Computed values

* amorphous phase of InGaZnO4 (3 K/ps quench), Zn atom (bonded to 4 O and 1 H; to 4 O without the defect; 1.84 Å from the defect) at an O vacancy holding one H (charge -1; as H on metal; the missing O was bonded to 2 Ga and 2 Zn; nearest metals Zn at 1.3 Å, Zn at 1.6 Å, Ga at 2.3 Å, In at 2.8 Å and Ga at 3.2 Å): r2SCAN meta-GGA (remark: such values missed their lab check; a learned potential made the glass; it may ionize in a larger cell; metals trap two of the electrons, and in HSE06 such forms are almost never as stable as charge +1) quadrupole coupling C_Q of ⁶⁷Zn -10.1 MHz, field-gradient asymmetry η 0.50